Calculated properties

With r²SCAN+U, we obtain for Sr3Sn2MoO9 (C2/m) a density ρ of 6.17 g/cm^3. Calculations on FeNi₂CuN (P4/mmm) with DFT-r2SCAN yield a density ρ of 7.97 g/cm^3. Calculations on PtAl₃ (P2₁/m) with DFT-r2SCAN yield a density ρ of 7.03 g/cm^3. With DFT-r2SCAN, we obtain for BaIn2As2O7 (R32) a density ρ of 4.32 g/cm^3. Calculations on RbAuUTe₃ (Cmcm) with r²SCAN+rVV10 yield a density ρ of 7.50 g/cm^3. Calculations on LaAu₂Si (Cmcm) with DFT-r2SCAN yield a density ρ of 11.1 g/cm^3. With DFT-r2SCAN, we obtain for La₂NiPt₃Sb₄ (P-4m2) a density ρ of 10.4 g/cm^3. Calculations on C₃H₉Cl₂CuNO₂ (P2₁/c) with r²SCAN+rVV10 yield a density ρ of 1.99 g/cm^3. With r²SCAN+rVV10, we obtain for CsCuUSe₃ (Cmcm) a density ρ of 6.42 g/cm^3. Calculations on YScSi4CN6 (P63mc) with DFT-r2SCAN yield a density ρ of 3.89 g/cm^3. With DFT-r2SCAN, we obtain for MoNi₁₄Al (P4/mmm) a density ρ of 9.00 g/cm^3. Calculations on MgCuZn₃ (Cmcm) with DFT-r2SCAN (remark: elastically unstable) yield a density ρ of 6.14 g/cm^3. With DFT-r2SCAN, we obtain for Sr₁₃Si₁₄O (C2/m) a density ρ of 3.50 g/cm^3. With r²SCAN+rVV10, we obtain for UTeSe (Pnma) a density ρ of 9.36 g/cm^3. Calculations on Sc₂(TeO₃)₃ (P2₁/c) with DFT-r2SCAN yield a density ρ of 4.82 g/cm^3. With DFT-r2SCAN, we obtain for RbNa₂NpO₅ (Immm) (remark: elastically unstable) a density ρ of 5.21 g/cm^3. Calculations on Sr₃LaAl₃TaO₁₂ (Cmmm) with DFT-r2SCAN yield a density ρ of 6.22 g/cm^3. With r²SCAN+U, we obtain for CrNbVO₆ (P4₂nm) a density ρ of 5.13 g/cm^3. With DFT-r2SCAN, we obtain for La₂AuGa₄Al₃ (P-4m2) a density ρ of 6.77 g/cm^3. With DFT-r2SCAN, we obtain for MgWO₄ (I4₁/amd) a density ρ of 5.94 g/cm^3. Experiment gives MgWO4 (P2/c) a density of 6.89 g/cm³. With DFT-r2SCAN, we obtain for Pb₅Zr₂Ti₃O₁₅ (Pmm2) a density ρ of 7.76 g/cm^3. With r²SCAN+rVV10, we obtain for Sn₄GeTe₄Se (R3m) a density ρ of 6.29 g/cm^3. With r²SCAN+U, we obtain for FeSnF₄ (C2/c) a density ρ of 4.85 g/cm^3. Calculations on CrTiSnO6 (P42nm) with r²SCAN+U yield a density ρ of 5.44 g/cm^3. With DFT-r2SCAN, we obtain for Rh₆BSb₂ (C2/m) a density ρ of 11.1 g/cm^3. Calculations on KHSiO₃ (Cmce) with DFT-r2SCAN yield a density ρ of 2.48 g/cm^3. Calculations on Sr₂VN₃ (Cmce) with DFT-r2SCAN yield a density ρ of 4.62 g/cm^3. Calculations on CeCo₄B (P6/mmm) with DFT-r2SCAN yield a density ρ of 8.66 g/cm^3. With DFT-r2SCAN, we obtain for Zn₅Ga₃Al₃ (C2) a density ρ of 5.61 g/cm^3. Calculations on Sr₂AgZn₄In₃ (P-4m2) with DFT-r2SCAN yield a density ρ of 6.33 g/cm^3. Calculations on La₂TiP₂N₆ (R-3m) with DFT-r2SCAN yield a density ρ of 5.62 g/cm^3. Calculations on Rb3IO5 (Cmcm) with DFT-r2SCAN (remark: elastically unstable) yield a density ρ of 4.40 g/cm^3.